DFT results

crystal & space group & functional & result \\
\hline
Ag2Au8Al & C2/m & r²SCAN & closest Au–Al contact distance 2.75 angstrom; minimum Au–Au interatomic distance 2.81 angstrom; closest Ag–Au contact distance 2.88 angstrom \\
intermetallic Ag$_3$In & Pmmn, #59 & r²SCAN & minimum Ag–Ag interatomic distance 2.93 angstrom; closest Ag–In contact distance 2.94 angstrom \\